Simulation summary

1. C-type Y2O3, point defect Bi_Y, charge -2, on the Y site with 6 O at 2.25 to 2.33 Å, atom: Bi with 4 O at 2.25 to 2.71 Å, part of the defect: r2SCAN ΔSCF (remark: such values missed their lab check, which had only other elements; the frozen core may make Bi's shifts too large) Bi 4f core-level binding energy shift relative to substitutional Bi on the Y site in charge state 0 -2.02 eV, Bi 4f BE shift due to initial-state effects, relative to the Bi-on-Y defect at q = 0 -1.75 eV, core-hole screening contribution to the Bi 4f binding-energy shift with respect to substitutional Bi_Y with charge 0 -0.27 eV